ZrCl4 in No. 13; DFT (LDA) (remark: doubtful); directional harmonic mean hole mass ⟨1/mh*⟩⁻¹ 1.756 m_0
LaScSi2O7 in No. 5, +2.4% biaxial strain parallel to (010), zero out-of-plane strain; DFT (r2SCAN); directional harmonic mean hole mass ⟨1/mh*⟩⁻¹ 2.525 m_0; strain-induced change in total energy 15.06 meV/atom; mean in-plane stress (negative in compression) 7.901 GPa
Sc2GeSb2Se7 in No. 164; rev-vdW-DF2 (remark: doubtful); directional harmonic mean hole mass ⟨1/mh*⟩⁻¹ 0.638 m_0
AlB4N5 in No. 160; DFT-PBE; directional harmonic mean hole mass ⟨1/mh*⟩⁻¹ 1.020 m_0
LaYAl2O6 in No. 121, uniaxial strain ∥ [001]: -1.5%; DFT-PBE (remark: doubtful); directional harmonic mean hole mass ⟨1/mh*⟩⁻¹ 1.168 m_0
Pb2F2ClBr in No. 99, uniaxial strain ∥ [100]: -1.5%; DFT (r2SCAN) (remark: doubtful); directional harmonic mean hole mass ⟨1/mh*⟩⁻¹ 1.475 m_0
BaSrTiPbO6 in No. 25; TPSS (remark: doubtful); directional harmonic mean hole mass ⟨1/mh*⟩⁻¹ 1.195 m_0
ordered In1.5Al0.5O3 in No. 146, [1-100], [0001] shear strain component = +3.6%; DFT-PBEsol (remark: doubtful); directional harmonic mean hole mass ⟨1/mh*⟩⁻¹ 2.566 m_0
beta-tridymite SiO2, +1.6% (10-10) biaxial strain; DFT-PBE (remark: doubtful); directional harmonic mean hole mass ⟨1/mh*⟩⁻¹ 1.481 m_0
GeSi7 in R3m, -1.5% biaxial strain in the (0001) plane; GFN1-xTB (tight binding); directional harmonic mean hole mass ⟨1/mh*⟩⁻¹ 0.291 m_0; strain-induced change in total energy 5.714 meV/atom; mean in-plane stress (negative in compression) -2.810 GPa
ordered Sn0.75Ge0.25O2 in No. 12, -2.4% [010] uniaxial strain, lateral dimensions fixed; DFT-PBE; directional harmonic mean hole mass ⟨1/mh*⟩⁻¹ 1.548 m_0
CuCrO2 in No. 12; mBJ (remark: doubtful); directional harmonic mean hole mass ⟨1/mh*⟩⁻¹ 1.467 m_0
tetragonal BaO2 in I4/mmm, +3.6% shear strain between [001] and [100]; LAK; directional harmonic mean hole mass ⟨1/mh*⟩⁻¹ 2.941 m_0; strain-induced change in total energy 2.137 meV/atom; τ_shear 1.109 GPa
OsRuAs4 in No. 10; GLLB-SC; directional harmonic mean hole mass ⟨1/mh*⟩⁻¹ 0.277 m_0
GeSiO4 in P21; r2SCAN+D3(BJ) (remark: doubtful); directional harmonic mean hole mass ⟨1/mh*⟩⁻¹ 2.774 m_0
Sb2SeTe2, two-dimensional crystal, uniaxial Δa/a0 = -0.75%, with a the shortest lattice vector; DFT-PBEsol; directional harmonic mean hole mass ⟨1/mh*⟩⁻¹ 0.271 m_0; strain-induced change in total energy 0.336 meV/atom; uniaxial membrane stress (negative in compression) -0.452 N/m